Calculated properties

α-cristobalite SiO2(101) with 4.9 F per nm², etch step (*O)2SiF2 + HF(g) + NH3(g) → (*O)SiF3 + *OH + NH3(g) (HF breaking the Si-O back bond, with NH3 as the proton's relay; once the site has reacted with 1 HF), 1.63 nm² cell by RPBE//r2SCAN+rVV10 (remark: r2SCAN+rVV10 missed its lab check on barriers; a barrierless path may exist; a higher saddle may lie on the way; the saddle covers only a later part of the step) => forward barrier from the adsorbed state 0.31 eV, ΔETS vs. isolated reactants -0.21 eV, effective barrier (largest energy rise from an earlier to a later state along the pathway, including desorption) 0.54 eV